Crystal  Symmetry  Functional  Average bond length from Bi to its 11 closest atoms [Å]  Average bond length from Sb to its 11 closest atoms [Å]
Bi1 K6 Na6 Sb3  Cm, monoclinic  PBEsol  3.526  3.506